First-principles data

Ca₄TiSiO₈ (Cmmm)
functional: hybrid DFT (HSE06)
remark: doubtful: the cell and its end members may not have kept one structure
energy of mixing from Ca2SiO4 and Ca2TiO4 in the I4/mmm structure: -18.92 meV/atom